{"compound": "clean (110)-oriented InP surface", "system": "surface P atom (bonded to 3 In, and to Hf of the adsorbate; 0.3 Å below the adsorbate-free surface's top heavy atom) beside the adsorbed product of the step Hf(NMe2)4 → Hf(NMe2)3* + NMe2*, coverage 0.68 per nm²", "method": "r2SCAN+rVV10", "remark": "the product may have lower forms", "shortest P–In bond [angstrom]": 2.51, "longest P-In bond distance [angstrom]": 2.66, "distance from surface P to the bonded Hf atom of the adsorbate [angstrom]": 2.60}